At the r2SCAN+U level, brannerite-type MnV2O6 [C2/m] shows a phonon mean free path at 50% cumulative lattice thermal conductivity at 300 K (BTE, r2SCAN+U) of 4.3 nm, a four-phonon scattering fraction for heat-carrying modes at 300 K from the Boltzmann transport equation with r2SCAN+U of 9.6 % and an increase in κ$_L$ for isotopically pure versus natural material at 300 K in r2SCAN+U of 0.1 %.

According to Boltzmann transport at a constant relaxation time (r2SCAN's bands fitted to HSE06's, with spin-orbit coupling), orthorhombic Ca$_2$CdSb$_2$ [Pnma] (temperature: 900, bands: hse06, doping: 19) has a p-type Seebeck coefficient S (10¹⁹ cm⁻³, 900 K, CRTA) of 257 μV K⁻¹, a conductivity mass of holes (p = 10¹⁹ cm⁻³, T = 900 K) of 0.37 m0, a Fermi surface complexity factor at a hole concentration of 10¹⁹ cm⁻³ and 900 K of 0.9, a power factor S²σ at optimal hole doping at 900 K for a relaxation time of 10 fs of 13.3 μW/(cm K²), a maximum p-type power factor along the best axis at 900 K (τ = 10 fs) of 19.4 μW/(cm K²) and a p-type PF_best/PF_worst at 900 K and the optimal doping for the best axis of 2.6.

According to r2SCAN meta-GGA, Ti4InC2 [Cmcm] has a r²SCAN fraction of the positive part of CTE(300 K) compensated by modes with γ$_i$ < 0 of 0.00 % and a fully quasi-harmonic mean linear thermal expansivity at T = 300 K computed with r2SCAN of 7.6 ppm/K.

According to r2SCAN+rVV10, a (10-1)-oriented monoclinic Zr$_2$RhCu surface [P2$_1$/m] has a surface formation energy of 2.02 J m⁻².